DFT results

When ordered CrW0.5Mo0.5N2 in P3m1 (+2.4% isotropic strain within the (0001) plane) is calculated with PBE, the strain component in the direction normal to (0001) is -1.188 %.

We ran PET-OMat-S (machine-learned potential) on TaMnB4 (tantalum manganese boride) in Pmmm and found that its heat of formation is -0.44 eV/atom.